Compound	Space group	Case	Method	Remark	Defect formation energy [eV]
CaGe2Ru2Sr	P4mm, #99	neutral Ru self-interstitial (Ru_i), 24-atom cell, from the pure elements	LAK	doubtful: it includes the strain energy of another functional's geometry	2.6
Ge5Se2Sn3Te6	Cm, #8	neutral Se-on-Sn antisite (SeSn) (site 1 of 3), 48-atom cell, from the pure elements	GGA-PBEsol	-	1.3
As3B5PSb	R3m, #160	neutral Li at an interstitial site (Li_i), 40-atom cell, from the pure elements	GGA-PBEsol	-	1.1
Cu9In2Ti	C2/m, #12	neutral Cu-on-In antisite (CuIn), 36-atom cell, from the pure elements	GGA-PBEsol	-	0.6
ordered HfSe1.75Te0.25	P3m1, #156	neutral Hf-site vacancy (VHf) (site 3 of 4), 36-atom cell, from the pure elements	PET-OMAD-S (machine-learned potential)	doubtful: it includes the strain energy of another functional's geometry	7.3
BaCaMn2O5	P4/mmm, #123	neutral Mn-site vacancy (VMn), 36-atom cell, from the pure elements	r2SCAN+rVV10	not the ground state; doubtful: it includes the strain energy of another functional's geometry	4.0
GaPd12Sb3	P4/mmm, #123	neutral Ga-on-Pd antisite (GaPd) (site 1 of 5), 32-atom cell, from the pure elements	N12	doubtful: it includes the strain energy of another functional's geometry	-0.3
ordered Sn0.125Ge0.75Si0.125	Cm, #8	neutral Si-site vacancy (VSi), 32-atom cell, from the pure elements	r2SCAN meta-GGA	-	1.7
InNi2Sn4Y4	P-1, #2	neutral In self-interstitial (In_i), 33-atom cell, from the pure elements	AM05	doubtful: it includes the strain energy of another functional's geometry	1.1
ordered Zr0.8Ti0.2In	P4/mmm, #123	neutral Zr-site vacancy (VZr) (site 2 of 2), 40-atom cell, from the pure elements	GGA-PBEsol	-	1.5
Sr2CaPt4Ga3	P-4m2	neutral Pt vacancy (site 1 of 3), 30-atom cell, from the pure elements	r2SCAN+SOC	doubtful: it includes the strain energy of another functional's geometry	1.6
Ag2MoBr6	-	neutral Mo-on-Ag antisite in a sheet, 36-atom cell, from the pure elements	DFT-LDA	doubtful: it includes the strain energy of another functional's geometry	0.2
ScTiAl6	P4/mmm	neutral Al-on-Ti antisite, 64-atom cell, from the pure elements	r2SCAN+D3(BJ)-ATM	-	2.1
AuO2Y	R-3m, #166	neutral Y self-interstitial (Y_i), 28-atom cell, from the pure elements	DFT-LDA	doubtful: it includes the strain energy of another functional's geometry	-2.5
B2C2Mg	Pnnm, #58	neutral C self-interstitial (C_i), 60-atom cell, from the pure elements	DFT-LDA	doubtful: it includes the strain energy of another functional's geometry	4.2
BaPdSn	P2_13, #198	neutral H at an interstitial site (H_i), 24-atom cell, from the pure elements	HSE06 hybrid DFT	doubtful: it includes the strain energy of another functional's geometry	0.0